Simulation summary

hybrid DFT (HSE06) gives Tl2Zn(SO4)2·6H2O in P21/c a calculated band gap of 6.1 eV.
GW (G0W0@r2SCAN) gives C3A (Ca3Al2O6) in I4/mmm, tetragonal a calculated band gap of 5.2 eV.
r2SCAN+rVV10 gives La6SnP2Te3 in C2/m, monoclinic a calculated band gap of 0.0 eV.
hybrid DFT (HSE06) predicts that LaNiAs in I41md, tetragonal has a calculated band gap of 0.0 eV.